trigonal AuAlS2 (No. 156) | PBEsol | mh* (harmonic average over directions) 0.510 m_e
monoclinic ZnGeAsSb (No. 9) | r2SCAN | mh* (harmonic average over directions) 0.053 m_e
rhombohedral ordered Rb0.8Na0.2H (No. 166) | r2SCAN | mh* (harmonic average over directions) 1.601 m_e
tetragonal Cu2HgSiSe4 (No. 121) | PBEsol+U | mh* (harmonic average over directions) 0.215 m_e
rhombohedral Sr4N2HCl (No. 166) | HSE06 (remark: doubtful) | mh* (harmonic average over directions) 3.239 m_e
monoclinic YNbO4 (No. 13) | LDA | mh* (harmonic average over directions) 1.716 m_e
tetragonal Ca4BiTeSBr (No. 119) | PBEsol (remark: doubtful) | mh* (harmonic average over directions) 0.404 m_e
tetragonal MgAg2SiS4 (No. 121) | mTASK | mh* (harmonic average over directions) 1.237 m_e
orthorhombic Na2PbBr4 (No. 65) | MS1 (remark: doubtful) | mh* (harmonic average over directions) 1.497 m_e
orthorhombic ordered Ga0.6Al0.4As0.8Sb0.2 (No. 44) | WC | mh* (harmonic average over directions) 0.106 m_e
rhombohedral ordered Hg0.25Mg0.75Te0.25Se0.75 (No. 160) | MS0 (remark: doubtful) | mh* (harmonic average over directions) 0.379 m_e
tetragonal CaPb4Se5 (No. 87) | PBEsol | mh* (harmonic average over directions) 0.264 m_e | G_VRH 29.26 GPa | Young's modulus (Voigt–Reuss–Hill average) 74.20 GPa | c11 117.1 GPa | c12 28.31 GPa | c13 13.57 GPa
CsZnP (P63/mmc) | WC | mh* (harmonic average over directions) 0.186 m_e
rhombohedral BeZn3S2Se2 (No. 160) | SG4 | mh* (harmonic average over directions) 0.362 m_e
orthorhombic ordered Sn0.1Si0.5Ge0.4 (No. 44) | r2SCAN | mh* (harmonic average over directions) 0.161 m_e | highest zone-center phonon frequency of the computed cell 405.9 cm-1 | formation energy referenced to the Imm2 phases of SnGe9 and SnSi9 20.63 meV/atom
CdYAsSe (R3m) | PBEsol | mh* (harmonic average over directions) 1.399 m_e | G_VRH 7.84 GPa | Young's modulus (Voigt–Reuss–Hill average) 22.31 GPa | c11 59.44 GPa | c12 39.66 GPa
monoclinic BaPdS2O6 (No. 15) | r2SCAN | mh* (harmonic average over directions) 1.987 m_e
tetragonal MgCu2SiSe4 (No. 121) | r2SCAN | mh* (harmonic average over directions) 0.441 m_e
ZnInGaSe3Te (P1) | r2SCAN+D4 | mh* (harmonic average over directions) 0.328 m_e
InGaS3 (P63/mmc) | r2SCAN | mh* (harmonic average over directions) 0.122 m_e
Y4AlGaN6 (C2/m) | PBEsol | mh* (harmonic average over directions) 0.478 m_e | G_VRH 67.67 GPa | Young's modulus (Voigt–Reuss–Hill average) 179.9 GPa | highest zone-center phonon frequency of the computed cell 603.5 cm-1 | νH 0.329 | isotropic aggregate VP 6.747 km s⁻¹
cubic Pb6HfO8 (No. 225) | r2SCAN+rVV10 (remark: doubtful) | mh* (harmonic average over directions) 0.378 m_e
monoclinic AlSiS3 (No. 12) | r2SCAN+D3(BJ) | mh* (harmonic average over directions) 0.850 m_e | highest zone-center phonon frequency of the computed cell 580.1 cm-1
rhombohedral Mg2ScNbO6 (No. 146) | PBEsol | mh* (harmonic average over directions) 2.008 m_e | G_VRH 83.58 GPa | Young's modulus (Voigt–Reuss–Hill average) 214.2 GPa | c11 292.2 GPa | c12 125.0 GPa
KNaS (P63/mmc) | PBEsol | mh* (harmonic average over directions) 0.708 m_e | G_VRH 14.77 GPa | Young's modulus (Voigt–Reuss–Hill average) 36.14 GPa | c11 59.40 GPa | c12 23.75 GPa
Fr2AgBiBr6 (Fm-3m) | r2SCAN+D3(BJ)-ATM | mh* (harmonic average over directions) 0.387 m_e | highest zone-center phonon frequency of the computed cell 176.2 cm-1
cubic Ba2ScAsO6 (No. 225) | SOGGA (remark: doubtful) | mh* (harmonic average over directions) 1.219 m_e
monoclinic HfRuIBr5 (No. 8) | rVV10 (remark: doubtful) | mh* (harmonic average over directions) 5.123 m_e
rhombohedral ordered Ga0.2Al0.8N (No. 160) | PBEsol | mh* (harmonic average over directions) 0.682 m_e | G_VRH 115.5 GPa | Young's modulus (Voigt–Reuss–Hill average) 290.2 GPa | c11 392.1 GPa | c12 119.7 GPa
orthorhombic Cs2CaTe2 (No. 72) | LDA | mh* (harmonic average over directions) 0.905 m_e
hexagonal NaIBr2 (No. 194) | LDA | mh* (harmonic average over directions) 1.181 m_e | c11 16.73 GPa | c12 12.35 GPa | c13 19.59 GPa | c33 73.38 GPa
tetragonal SrMg2H6 (No. 123) | r2SCAN | mh* (harmonic average over directions) 0.643 m_e